Computed values

Formula	Symmetry	System	Theory	Remark	Result
intermetallic SrScPd2Al	I-4m2, tetragonal	-	HISS	-	density of states within about 0.4 eV of the Fermi energy 0.520 states/eV per atom
lanthanum palladium zinc germanide LaPdZnGe2	I-4m2, tetragonal	Ni_Zn, 1 of 5 replaced	hybrid DFT (HSE06)	-	density of states within about 0.4 eV of the Fermi energy 0.272 states/eV per atom
LaCo2BP	I4mm, tetragonal	neutral V_La, 25 atoms per supercell	DFT (r2SCAN)	-	density of states within about 0.4 eV of the Fermi energy 0.541 states/eV per atom
strontium manganese nickel germanide Sr2MnNi3Ge4	C222, orthorhombic	-	WC	-	density of states within about 0.4 eV of the Fermi energy 0.621 states/eV per atom; spin polarization P close to the Fermi level 2.07 %; largest atomic spin magnetic moment 3.146 μ_B
intermetallic Ca2Pt3CuAl4	C222, orthorhombic	Ga_Al (site 1 of 3), 1 of 12 replaced	r2SCAN+rVV10	-	density of states within about 0.4 eV of the Fermi energy 0.468 states/eV per atom
Fe3Sn4	C2/m	neutral Sn vacancy (site 1 of 2), 28-atom cell	hybrid DFT (HSE06)	-	density of states within about 0.4 eV of the Fermi energy 0.318 states/eV per atom; spin polarization P close to the Fermi level -0.19 %; total magnetization of the cell 0.458 μ_B; largest atomic spin magnetic moment 3.009 μ_B
HfZrCS	P-6m2, hexagonal	neutral V_S (next to 6 Zr), 32 atoms per supercell	DFT-PBEsol	-	density of states within about 0.4 eV of the Fermi energy 0.257 states/eV per atom
L12 TiPd3	Pm-3m, cubic	vanadium atom occupying a Ti lattice site, 1 of 8 replaced	r2SCAN+D3(BJ)	doubtful	density of states within about 0.4 eV of the Fermi energy 0.315 states/eV per atom; total magnetization of the cell 2.024 μ_B
intermetallic Ca2PtPd3Al4	P-4m2, tetragonal	-	DFT-PBEsol	-	density of states within about 0.4 eV of the Fermi energy 0.498 states/eV per atom
intermetallic NiAu5In4	P-1, triclinic	Ag_In (next to 4 Au and 2 Ni), 1 of 12 replaced	r2SCAN+SOC	-	density of states within about 0.4 eV of the Fermi energy 0.371 states/eV per atom
intermetallic MgPd2Cu	C2/m, monoclinic	Co_Cu, 1 of 8 replaced	hybrid DFT (HSE06)	-	density of states within about 0.4 eV of the Fermi energy 0.173 states/eV per atom; spin polarization P close to the Fermi level -1.20 %; total magnetization of the cell 2.221 μ_B; largest atomic spin magnetic moment 2.148 μ_B
Ga3Al2As5	C2/m	-	v2-sregTM	-	density of states within about 0.4 eV of the Fermi energy 0.448 states/eV per atom